Simulation summary

Cu (copper) in Fm-3m, periodically ordered alloy containing 1 Se_Cu per 16 Cu lattice sites, Cu15Se, no net charge, symmetry Im-3m, stretched along [110], other stresses zero by r²SCAN -> bond length d of the most stretched Cu–Cu pair at a tensile strain of 8.2% 2.862 angstrom, bond length d of the most stretched Cu–Cu pair at a tensile strain of 8.8% 2.878 angstrom, bond length d of the most stretched Cu–Cu pair at a tensile strain of 9.4% 2.895 angstrom, bond length d of the most stretched Cu–Cu pair at a tensile strain of 10% 2.912 angstrom